Simulation summary

[mTASK] ordered YIr2Ge1.5Si0.5 (space group P-4m2): density of electronic states g(E) within roughly 0.4 eV on either side of the Fermi level = 0.395 states/eV per atom
[DFT (PBEsol)] La2Pt4Al3Si (space group P-4m2), neutral La-on-Al antisite (5-fold site), 30-atom cell: density of electronic states g(E) within roughly 0.4 eV on either side of the Fermi level = 0.547 states/eV per atom
[DFT (PBEsol)] Y4SiSbTe2 (space group P2/m), neutral Te vacancy (site 1 of 2), 32-atom cell: density of electronic states g(E) within roughly 0.4 eV on either side of the Fermi level = 0.334 states/eV per atom
[HISS+SOC] LaPSe (space group Pnma): calculated electronic band gap = 0.6 eV
[SevenNet-l3i5 (machine-learned potential)] Sc5ZrRh6 (space group C2/m), palladium dopant on a rhodium site (next to 6 Sc and 2 Zr), substituted fraction x = 1/18: substitutional energy = 0.3 eV
[r2SCAN meta-GGA] MgYPdAg(110) surface (space group F-43m), 7.2 Å thick film: mean nearest-neighbour (NN) spacing = 2.820 Å, extent of the slab's atomic coordinates along the surface normal = 5.292 Å, minimum distance between any two atoms = 2.754 Å
[HSE06 hybrid DFT] Co3Ni2O8 (space group C2/m), neutral vacant oxygen site (next to 2 Co and 1 Ni), 26-site supercell: total magnetization of the cell = 8 μ_B, maximum local spin moment = 1.818 μ_B
[r2SCAN meta-GGA] akimotoite (magnesium metasilicate) (space group R-3), ruthenium dopant on a silicon site, substituted fraction x = 1/14: lattice parameter a = 4.766 Å, c = 13.58 Å, doped-site bond distance d_avg, averaged over the 6 nearest neighbours = 1.971 Å, relative change in mean atomic volume = 1.601 %
[r²SCAN+rVV10] BaLa2Se3(10-10) surface (space group P-3m1), 11.3 Å thick film: density of electronic states g(E) within roughly 0.2 eV on either side of the Fermi level = 0.578 states/eV per atom
[DFT (PBEsol)] AuCu3Zn4 (space group P4/mmm), neutral antisite copper on the gold sublattice, pure-element reservoirs, 32-atom supercell: E_form = 0.3 eV
[SevenNet-0+D3(BJ) (machine-learned potential)] Hf2ZrSn2S10 (space group Cm): formation enthalpy = -1.2 eV atom⁻¹
[SOGGA] Sr2Ag2Ge(010) surface (space group C2/c), 8.9 Å thick film: density of electronic states g(E) within roughly 0.2 eV on either side of the Fermi level = 0.461 states/eV per atom
[HISS] BaYPd2Ga2(11-20) surface (space group P-3m1), 9.0 Å thick film: electron work function = 3.2 eV
[HISS] Ni8Al(001) surface (space group I4/mmm), 7.0 Å thick film (remark: doubtful: the run may have ended in a false, metastable or unconverged electronic or spin state): electron work function = 4.1 eV
[r²SCAN+rVV10+SOC] Sc4RhInGa2 (space group R-3m), (11-20) surface, 4.7 Å film (remark: doubtful: it includes the strain energy of another functional's geometry): surface energy γ = 1.3 J/m²
[BEEF-vdW] Y3NiZn2Al3 (space group P-62m), neutral He interstitial, 27-atom cell, from the pure elements (remark: doubtful: it includes the strain energy of another functional's geometry): E_form = 2.3 eV
[SCAN+rVV10] BaCaAu2 (space group P4/mmm), Hf substituting for Ba, 1 in 8: density of electronic states g(E) within roughly 0.4 eV on either side of the Fermi level = 0.604 states/eV per atom
[r²SCAN+rVV10] ScRhCoIn (space group F-43m): formation enthalpy = -0.5 eV atom⁻¹
[PET-MAD-S 1.6 (machine-learned potential)] stannite Cu2HgSnS4, aluminum dopant on a tin site, substituted fraction x = 1/4: substitutional energy = -2.0 eV
[rVV10] ZrSn4S2Se8 (space group Cm), nanosheet, 1 ML: VBM depth below vacuum = 6.0 eV
[mTASK] Rb2HfF6 (rubidium hexafluorohafnate) (space group P-3m1): calculated largest gap near EF = 10.17 eV, calculated HOMO-LUMO energy gap ΔEHL = 10.17 eV
[r²SCAN+SOC] Na6CdGe2 (space group C2/m): density of electronic states g(E) within roughly 0.2 eV on either side of the Fermi level = 0.069 states/eV per atom
[DFT (PBEsol)] VCoPtPd (space group I-4m2), iron dopant on a cobalt site, substituted fraction x = 1/8 (remark: doubtful): substitutional energy = 0.0 eV
[HSE06 hybrid DFT] LaYAsSb (space group R3m), neutral vacant antimony site, 28-site supercell: density of electronic states g(E) within roughly 0.4 eV on either side of the Fermi level = 0.254 states/eV per atom